Computed values

compound & space group & case & theory & remark & result \\
\hline
Pt₄RuIrSc₆ & C2/m, monoclinic & - & DFT-HSE06 & - & theoretical band gap 0.00 eV \\
Sr₂NBr & R3̄m, rhombohedral & - & DFT-PBEsol & - & elastic constant C44 28.42 GPa; Poisson's ratio (Hill average) 0.251; longitudinal speed of sound in a polycrystal 4.399 km/s; transverse speed of sound in a polycrystal 2.536 km/s; elastic Debye temperature 291.1 K \\
Zr₆SeS₃ & Amm2, orthorhombic & - & rVV10 & - & theoretical band gap 0.00 eV \\
WSnS₃Se & P3m1, trigonal & - & r2SCAN+SOC & - & density of states within about 0.2 eV of the Fermi level 0.260 states/eV per atom \\
AlGaMgSeSTe₂ & P1, triclinic & +0.5% biaxial strain in the (010) plane & DFT-PBEsol & - & lowest optical phonon at the zone centre (negative if imaginary) 63.65 cm⁻¹; mean electronic relative permittivity 7.093; long-wavelength refractive index (mean over directions) 2.663 \\
Cd2InPN4 & Pmn21 & - & DFT-r2SCAN & without LO-TO splitting & highest zone-center phonon frequency 903 cm⁻¹ \\
IrPtCuAl & Pmmm & - & AM05 & - & volume 13.2 Å³ per atom \\
GaCdPdBa & R3m, rhombohedral & - & DFT-r2SCAN & - & theoretical band gap 0.00 eV \\
TaPt & P4/mmm & - & SevenNet-l3i5 (machine-learned potential) & - & formation energy -0.58 eV per atom \\
AsSb₃Se₂Te₄ & R3m, rhombohedral & - & r2SCAN+D3(BJ) & - & formation energy -0.15 eV per atom \\
SnMg₄SSe₄ & R3m, rhombohedral & - & DFT-r2SCAN & - & formation energy -1.24 eV per atom \\
Sn₂CGe & P6₃mc, hexagonal & -1.2% biaxial strain in the (10-10) plane & r2SCAN+SOC & - & density of states within about 0.2 eV of the Fermi level 0.151 states/eV per atom; energy relative to the unstrained cell 3.144 meV/atom; mean in-plane stress, positive in tension -1.974 GPa \\
Zn₃Ir₃Mg₂ & Amm2, orthorhombic & - & PET-MAD-S 1.6 (machine-learned potential) & - & bulk modulus 147 GPa \\
SnAl₂Te & I4̄2d, tetragonal & - & GW (G0W0@HSE06) & - & theoretical smallest direct gap 1.935 eV \\
NaLi2S9 & Imm2 & - & DFT (LDA) & - & volume 18.5 Å³ per atom \\
ZnCd₂BeS₄ & R3m, rhombohedral & -1.2% uniaxial strain along [11-20] & DFT-HSE06 & - & theoretical smallest direct gap 2.549 eV \\